First-principles data

1. Bi2FeCrO6 (No. 146): r2SCAN+U and HSE06 (remark: signs depend on the cell's orientation) e11 -0.45 C/m2, e14 0.09 C/m2, e15 2.83 C/m2, e22 1.42 C/m2, e31 2.36 C/m2, e33 3.37 C/m2
2. AgInAl4Se8 (C2): r2SCAN+rVV10 and r2SCAN (remark: signs depend on the cell's orientation) e34 -0.17 C/m2, e36 -0.08 C/m2
3. Na2CdSnS4 (No. 82): r2SCAN+rVV10 and r2SCAN (remark: signs depend on the cell's orientation) e14 0.27 C/m2, e15 0.01 C/m2, e31 0.02 C/m2, e36 0.74 C/m2
4. Ag2MgTiSe4 (I-4): r2SCAN+rVV10 and r2SCAN (remark: signs depend on the cell's orientation) e14 0.26 C/m2, e15 -0.08 C/m2, e31 -0.02 C/m2, e36 0.17 C/m2
5. MnAl2Se2S2 (C2): r2SCAN and HSE06 (remark: signs depend on the cell's orientation) e14 -0.01 C/m2, e16 -0.12 C/m2, e21 -0.23 C/m2, e22 0.03 C/m2, e23 0.15 C/m2, e25 -0.04 C/m2
6. Ag2CuPO4 (P1): r2SCAN (remark: signs depend on the cell's orientation) e11 -0.11 C/m2, e12 0.28 C/m2, e13 -0.10 C/m2, e14 -0.13 C/m2, e15 -0.06 C/m2, e16 0.15 C/m2
7. BaLaBiNiO6 (P1): r2SCAN+U and HSE06 (remark: signs depend on the cell's orientation) e21 0.16 C/m2, e22 0.58 C/m2, e23 0.20 C/m2, e24 -0.07 C/m2, e25 0.10 C/m2, e26 -0.23 C/m2
8. Hg2GeSe4 (No. 82): r2SCAN+rVV10 and r2SCAN (remark: signs depend on the cell's orientation) e14 0.39 C/m2, e15 -0.02 C/m2, e31 -0.08 C/m2, e36 0.32 C/m2
9. HgZnSeS (No. 160): r2SCAN+rVV10 and r2SCAN (remark: signs depend on the cell's orientation) e15 0.27 C/m2, e22 0.36 C/m2, e31 0.18 C/m2, e33 -0.43 C/m2
10. SiO2 (No. 9): r2SCAN (remark: signs depend on the cell's orientation) e11 0.10 C/m2, e12 -0.13 C/m2, e13 -0.03 C/m2, e15 0.07 C/m2, e24 -0.06 C/m2, e26 -0.13 C/m2
11. Zn2SiS4 (No. 121): r2SCAN (remark: signs depend on the cell's orientation) e14 0.11 C/m2, e36 0.17 C/m2
12. Sn2B2O5 (No. 1): r2SCAN (remark: signs depend on the cell's orientation) e11 -0.21 C/m2, e12 -0.01 C/m2, e13 -0.11 C/m2, e14 0.18 C/m2, e15 -0.12 C/m2, e16 -0.07 C/m2
13. FeP3O9 (No. 9): r2SCAN+U and HSE06 (remark: signs depend on the cell's orientation) e31 -0.01 C/m2, e32 0.03 C/m2, e33 -0.02 C/m2, e35 -0.02 C/m2
14. HgCd2SeS2 (Cmc21): r2SCAN+rVV10 and r2SCAN (remark: signs depend on the cell's orientation) e15 0.24 C/m2, e24 0.23 C/m2, e31 0.26 C/m2, e32 0.21 C/m2, e33 -0.43 C/m2
15. YScGe2O7 (No. 5): r2SCAN (remark: signs depend on the cell's orientation) e14 0.21 C/m2, e16 0.24 C/m2, e21 -0.11 C/m2, e22 -0.44 C/m2, e23 -0.50 C/m2, e25 0.13 C/m2
16. Ag2GeTe2Se (Cmc21): r2SCAN+rVV10 and r2SCAN (remark: signs depend on the cell's orientation) e15 -0.06 C/m2, e24 0.05 C/m2, e31 -0.01 C/m2, e32 -0.21 C/m2, e33 -0.26 C/m2
17. IrTaO4 (No. 109): r2SCAN (remark: signs depend on the cell's orientation) e15 -0.50 C/m2, e31 -0.03 C/m2, e33 1.21 C/m2
18. KFe(HPO3)2 (P63mc): r2SCAN+U and HSE06 (remark: signs depend on the cell's orientation) e15 0.23 C/m2, e31 0.06 C/m2, e33 0.37 C/m2
19. CaLaMgTaO6 (No. 7): r2SCAN (remark: signs depend on the cell's orientation) e31 -0.06 C/m2, e32 0.05 C/m2, e33 -0.19 C/m2, e35 0.15 C/m2
20. Zn2AlO2N (No. 36): r2SCAN (remark: signs depend on the cell's orientation) e15 0.42 C/m2, e24 0.39 C/m2, e31 0.75 C/m2, e32 0.68 C/m2, e33 -0.86 C/m2
21. RbMg(CO3)F (No. 189): r2SCAN (remark: signs depend on the cell's orientation) e11 0.09 C/m2
22. NiV3O8 (No. 5): r2SCAN+U and HSE06 (remark: signs depend on the cell's orientation) e14 0.10 C/m2, e16 -0.01 C/m2, e21 -0.10 C/m2, e22 0.13 C/m2, e23 0.02 C/m2, e25 0.11 C/m2
23. CrV2MoO6 (No. 146): r2SCAN+U and HSE06 (remark: signs depend on the cell's orientation) e11 -0.16 C/m2, e14 -0.17 C/m2, e15 -0.20 C/m2, e22 0.00 C/m2, e31 0.56 C/m2, e33 0.49 C/m2
24. Mg2HgTe3 (Cc): r2SCAN+rVV10 and r2SCAN (remark: signs depend on the cell's orientation) e11 0.11 C/m2, e12 -0.09 C/m2, e13 -0.01 C/m2, e15 0.08 C/m2, e24 0.09 C/m2, e26 -0.10 C/m2